First-principles data

- orthorhombic AlN3Sc2 (space group Cmc2_1): PET-OMat-S (machine-learned potential) cell volume per atom 13 Å^3/atom